First-principles data

Formula  Symmetry  Method  Result
IO₆RhSr  P312  DFT-PBEsol  elastic constant C13 57.98 GPa; elastic constant C33 110.3 GPa; elastic constant C44 42.18 GPa; Poisson's ratio (Hill average) 0.304; longitudinal speed of sound in a polycrystal 5.466 km/s; transverse speed of sound in a polycrystal 2.898 km/s
AuNi₂Zn  P4/mmm  DFT-PBEsol  elastic constant C13 168.1 GPa; elastic constant C33 227.1 GPa; elastic constant C44 107.6 GPa; largest spin moment on one atom 0.258 μB; Poisson's ratio (Hill average) 0.342; longitudinal speed of sound in a polycrystal 4.682 km/s